Q: What does LAK give for Sn2HfTiO6 (Amm2)?
A: The calculated VBM–CBM gap is 2.23 eV.

Task: estimate the PBEsol result for Zn2STe (R3m).
Answer: calculated VBM–CBM gap 0.27 eV
When ZnS0.5Te0.5 (alloy) is measured, the band gap is 2.36 eV.

Task: estimate the PBE result for SnSi2O6 (C2, no. 5) (+3% uniaxial strain along [100], other dimensions held).
Answer: calculated VBM–CBM gap 3.38 eV

Task: estimate the LDA result for YHfFe4 (F-43m, no. 216) (no spin).
Answer: calculated VBM–CBM gap 0.00 eV

Q: What does HSE06@PBE give for In2GaAlO6 (P-6m2, no. 187)?
A: The calculated VBM–CBM gap is 3.20 eV.

Q: What does HSE06 give for BaSrZr2O6 (Amm2, no. 38) (-1.2% uniaxial strain along [001])?
A: The calculated VBM–CBM gap is 4.79 eV.

Task: estimate the HSE06@PBE result for a two-dimensional crystal of GeBi2Te4 (+1.6% uniaxial strain in its plane, at right angles to a shortest lattice vector, other dimensions held).
Answer: calculated VBM–CBM gap 1.30 eV

Q: What does r²SCAN give for Co6TiSiGe5 (P6mm, no. 183) (+1.5% uniaxial strain along [0001], other dimensions held)?
A: The calculated VBM–CBM gap is 0.00 eV.